Ta2VN3 (space group P-62c) / HSE06 / average DOS within approximately ±0.4 eV of the Fermi level 0.133 states/eV per atom